Calculated properties

When the band of the Si-O stretch of OH bonded to Si (mixed with the bend of OH bonded to Si; motion of the slab's own bonds; the higher in wavenumber of 2 such; 5 modes per cell) at the reacting site after the step O-MoOCl3* + H → O-MoOCl2* + HCl (earlier: MoOCl4 binds at O-H and loses Cl as HCl) on α-cristobalite SiO$_2$(101) with a single-silanol density of 4.9 nm⁻² (1.6 nm² supercell) is calculated with PBEsol (remark: such values missed their lab check in r2SCAN+rVV10; the product may have lower forms), the intensity-weighted mean harmonic frequency is 955 cm-1.
When the band of the symmetric C-H stretch of CH3 bonded to In (2 modes per cell) at the reacting site after the step InMe3 → InMe2* + Me* on bare Ru(0001) (1.0 nm² cell) is calculated with r2SCAN+rVV10 (remark: such values missed their lab check in r2SCAN+rVV10; the product may have lower forms), the intensity-weighted mean harmonic frequency is 3014 cm-1, the anharmonic wavenumber estimated from a Morse potential is 2885 cm-1 and the harmonic band position after H → D exchange is 2156 cm-1.